r2SCAN run on Cl1 N1 Sc2 (space group #166) finished: formation energy from the elements = -1.84 eV per atom